Simulation summary

wurtzite AlN in P63mc, complex formed by Zn incorporated on the Al sublattice and Be incorporated on the Al sublattice (ZnAl–BeAl), charge -1, spin 1/2, about Cs symmetry, nucleus: N with 3 Al at 1.85 to 1.86 Å and 1 Zn at 1.96 Å, 3.32 Å from the atom with the most spin
functional: r2SCAN on HSE06 geometries
remark: in a test radical the isotropic part was over 25% off the all-electron value
isotropic ¹⁴N hyperfine coupling a: 2.16 MHz
axial ¹⁴N hyperfine coupling b (A∥ = a + 2b): 2.23 MHz

h-BN, complex formed by a B vacancy defect and O incorporated on the N sublattice (VB–ON), at the measured lattice, charge -1, spin 1/2, about C2v symmetry, nucleus: N with 2 B at 1.39 to 1.40 Å, with the most spin, mean of 2 alike
functional: DD-PBE0 on HSE06 geometries
isotropic ¹⁴N hyperfine coupling a: 102 MHz
axial ¹⁴N hyperfine coupling b (A∥ = a + 2b): 22.1 MHz
quadrupole coupling eQVzz/h of ¹⁴N: -0.80 MHz
net spin on the atom (in its Voronoi cell): 0.447 electrons